With r2SCAN+rVV10, we obtain for monoclinic SrGeSe3 (P21/c, #14) an effective mass of electrons normal to the (100) plane of 0.054 mₑ, an effective mass of electrons along the crystallographic b axis of 0.67 mₑ and an electron m* (∥ c) of 0.85 mₑ. Calculations on ZnSO4·4H2O (P21/c) with r2SCAN+rVV10 yield an effective electron mass at 17° to the c direction of 0.48 mₑ, a m_e* at 17° from the (100) plane normal of 0.49 mₑ and an effective mass of electrons along the crystallographic b axis of 0.50 mₑ. Calculations on NH4(HF)4F (I41/a) with r2SCAN+rVV10 yield an in-plane electron effective mass m*_ab of 0.62 mₑ and an electron m* (∥ c) of 0.63 mₑ. Calculations on orthorhombic SnGeSe2 (Pmc21, #26) with r2SCAN+rVV10 yield an electron m* (∥ c) of 0.26 mₑ, an effective mass of electrons along the crystallographic b axis of 0.32 mₑ and an electron mass parallel to the a-axis of 0.63 mₑ.